Calculated properties

crystal & symmetry & theory & theoretical band gap E_g [eV] \\
\hline
Fe7Si4O16 & P1 & r2SCAN+U & 0.70 \\
Mg7MnO16 & R-3 & r²SCAN & 2.27 \\
spinel MgLu2S4 & - & HSE06 & 2.88 \\
Zn3In2F8 & R-3m & HSE06 & 3.52 \\